With DFT-r2SCAN, we obtain for an O vacancy (charge +1; the missing O was bonded to 2 Ga and 1 Zn; nearest metals Ga at 1.7 Å, Ga at 1.9 Å, Zn at 2.3 Å, Ga at 3.6 Å and In at 3.8 Å) in amorphous InGaZnO4 of low density (4.75 g/cm³) (remark: not checked against measurements; a learned potential made the glass; this form is never the stable one in HSE06) a standard deviation σ of the entire In, Ga and H hyperfine pattern in ESR of 53.8 mT, an rms EPR linewidth ΔB<sub>rms</sub> (whole pattern, In, Ga and H hyperfine structure, top-contributing nucleus left out) of 34.7 mT and an unpaired-spin participation ratio relative to the cell size (about 170 atoms) of 0.057.